Calculated properties

The (100) surface of Hf3PSe3 in I4132 was studied in r2SCAN+rVV10, where its E_surf equals 0.84 J m⁻².

Within r2SCAN meta-GGA, a (105) slab of palladium indium germanide Pd₇InGe₂ in I4/mmm is found to have an E_surf of 1.38 J m⁻².

A (100) slab of hafnium tantalum selenide HfTaSe₄ in C2/m was studied in vdW-DF-cx, where its E_surf equals 0.20 J m⁻².

Within r2SCAN meta-GGA, a (213̄1) slab of titanium niobium oxide Ti₂NbO₆ in P3̄1m is found to have an E_surf of 1.00 J m⁻².

Within rev-vdW-DF2, a (0001) slab of niobium molybdenum sulfide NbMoS₄ in P6̄m2 is found to have an E_surf of 0.20 J m⁻².

Within DFT (PBEsol), the (331) surface of MgNi2Sb in Fm-3m (no spin) (remark: perhaps lowered by a distortion) is found to have an E_surf of 0.99 J m⁻².

Within r2SCAN meta-GGA, the (310) surface of Pb4ZrTi3O12 in I4mm is found to have an E_surf of 0.93 J m⁻².

Within r2SCAN meta-GGA, a (112) slab of CsUO₃F in P2₁/m is found to have an E_surf of 0.31 J m⁻².